Computed values

Compound, Case, Theory, Remark, "Core-level C 1s binding-energy shift (relative to C bonded to 2 H and 2 C in gaseous Ir(MeCp)(chd), after adding the adsorbate-free surface's work function) [eV]", "Initial-state part of the C 1s shift (relative to C bonded to 2 H and 2 C in gaseous Ir(MeCp)(chd), after adding the adsorbate-free surface's work function) [eV]"
Ir(111) slab with a p(2×2) array of O adatoms in threefold fcc positions (¼ monolayer), "C atom (bonded to 2 H and 2 C; one of 2 alike) of intact adsorbed (1,3-cyclohexadiene)(methylcyclopentadienyl)iridium, coverage 0.98 per nm²", r2SCAN ΔSCF on r2SCAN+rVV10 geometries, "not checked against measurements; partly dissociated, with a bond stretched by over 18%; a bond of the surface opens", 0.76, 2.34